Calculated properties

| Compound | Space group | Functional | Average distance from the Nb site to its 8 nearest neighbors [Å] |
|---|---|---|---|
| W4Nb3 | C2/m | DFT (PBEsol) | 2.770 |